DFT results

Ca1 La3 Rh2 Si6 (P6/mmm) by r²SCAN → unscreened plasma energy of free electrons 2.80 eV, lowest plasmon 13.83 eV, sunlight absorbed by an opaque piece 52 %, daylight through a 10 nm film 27 %, width of hyperbolic range 0.00 eV, mean interband ε2 from 800 to 2500 nm 21
Cu3 O1 Zr3 (Fd-3m) by r²SCAN → energy of formation -0.92 eV per atom
L12 La3In (Pm-3m) by r²SCAN → magnetisation 0.083 T, spin polarisation at Fermi level 16 %
Al1 Mn2 Pd9 (P4/mmm) by r²SCAN → states at the Fermi level 0.78 per eV per atom
C14H12CdO8S (P2/c) by r2SCAN+rVV10 → elastic constant (C11) 30.3 GPa, elastic constant (C12) 14.4 GPa, elastic constant (C13) 16.9 GPa, elastic constant (C22) 23.0 GPa, elastic constant (C23) 13.2 GPa, elastic constant (C33) 31.3 GPa
O2 Si1 (I4/mcm) by r²SCAN → nearest neighbours (Si–O) 1.60 Å
La1 Pd2 Sb2 Zr1 (P-3m1) by r²SCAN → states at the Fermi level 0.21 per eV per atom
Au3 Cu6 Zn1 (P2$_1$/m) by r²SCAN → volume 13.6 Å³ per atom